Q: What does rMS-RPBEl give for CuTa<sub>2</sub>O<sub>6</sub> [P-1] (remark: not the ground state)?
A: The maximum local spin moment is 0.678 Bohr magnetons.

Task: estimate the HSE06 result for a neutral arsenic antisite on the chlorine site (As<sub>Cl</sub>) in Ca<sub>3</sub>AsClBr<sub>2</sub> [P4/mmm] (supercell size: 28 atoms) (remark: doubtful: differences from other cells or methods may come from unequal k-meshes, smearings or other settings).
Answer: maximum local spin moment 0.620 Bohr magnetons

Task: estimate the TASK result for Mg<sub>15</sub>PTe<sub>16</sub> [R3m].
Answer: maximum local spin moment 0.335 Bohr magnetons

Task: estimate the mBEEF result for TiMnO<sub>4</sub> [I-4m2].
Answer: maximum local spin moment 2.806 Bohr magnetons

Q: What does TASK give for BaRhSbO6 [P312]?
A: The maximum local spin moment is 1.148 Bohr magnetons.

Task: estimate the PBEsol result for NiB<sub>4</sub>O<sub>7</sub> [Cmcm].
Answer: maximum local spin moment 1.599 Bohr magnetons

Q: What does PBEsol+SOC give for a neutral H interstitial in Fr2Na3Br5 [C2/m] (30-atom cell) (remark: doubtful: differences from other cells or methods may come from unequal k-meshes, smearings or other settings)?
A: The maximum local spin moment is 0.308 Bohr magnetons.

Task: estimate the HSE06 result for BaGdAuSe<sub>3</sub> [Cmcm].
Answer: maximum local spin moment 6.860 Bohr magnetons

Q: What does HSE06+SOC give for a (001)-oriented film of LiYbO<sub>2</sub> (t ≈ 7 Å, outermost Yb atoms replaced with Fe) (remark: 4f moments left out)?
A: The maximum local spin moment is 4.164 Bohr magnetons and the maximum on-site orbital magnetic moment (absolute value) is 0.019 Bohr magnetons.

Task: estimate the r2SCAN+D3(BJ) result for Pt substituting for Ge in orthorhombic CuGeO3 [Pmma] (1 in 8) (remark: not the ground state).
Answer: maximum local spin moment 0.707 Bohr magnetons

Q: What does r2SCAN give for a (110)-oriented film of RhNiCuGa (t ≈ 8 Å, outermost Cu atoms replaced with Mn)?
A: The maximum local spin moment is 4.148 Bohr magnetons.

Q: What does AM05 give for a (010)-oriented Cs<sub>2</sub>K<sub>2</sub>OsO<sub>4</sub> surface [C2/m] (thickness t = 12.8 Å)?
A: The maximum local spin moment is 1.231 Bohr magnetons.

Task: estimate the optPBE-vdW result for a (10-10)-oriented AgCuF<sub>6</sub> surface [R-3] (thickness t = 4.5 Å).
Answer: maximum local spin moment 0.000 Bohr magnetons

Q: What does HSE12s give for Rb<sub>11</sub>SrK<sub>4</sub>Zn<sub>8</sub>Ge<sub>8</sub> [Cm]?
A: The maximum local spin moment is 0.025 Bohr magnetons.

Q: What does r2SCAN+D3(BJ)-ATM give for Ta substituting for Te in Fr4TeO5 [I4] (1 in 4) (remark: doubtful: the cell's symmetry or starting geometry may have kept it from a lower structure)?
A: The maximum local spin moment is 0.255 Bohr magnetons.

Q: What does HSE12 give for a (100)-oriented film of Cs<sub>2</sub>MoOF<sub>5</sub> (~10 Å slab cut parallel to the {110} planes of the cubic parent structure)?
A: The maximum local spin moment is 0.558 Bohr magnetons.

Q: What does TM give for Zn2MnPN4 [Fmm2]?
A: The maximum local spin moment is 3.543 Bohr magnetons.

Task: estimate the SCAN+rVV10 result for Na2CoSnO4 [P2/m].
Answer: maximum local spin moment 2.666 Bohr magnetons

Q: What does PBEsol give for a two-dimensional crystal of CdCl2-type CoCl<sub>2</sub> (3-layer-thick film)?
A: The maximum local spin moment is 2.516 Bohr magnetons.

Q: What does r2SCAN give for zircon-type HoVO<sub>4</sub>?
A: The maximum local spin moment is 3.889 Bohr magnetons.

Task: estimate the r2SCAN result for KAgRuF<sub>6</sub> [P312].
Answer: maximum local spin moment 1.343 Bohr magnetons

Q: What does PBEsol give for a neutral potassium vacancy (V<sub>K</sub>) in K<sub>2</sub>CdN<sub>12</sub> [C2/m] (supercell size: 45 atoms)?
A: The maximum local spin moment is 0.034 Bohr magnetons.

Q: What does optB86b-vdW+U give for PuOCl [P4/nmm]?
A: The maximum local spin moment is 5.088 Bohr magnetons.

Task: estimate the r2SCAN+rVV10 result for Mn3As [P21/m].
Answer: maximum local spin moment 4.048 Bohr magnetons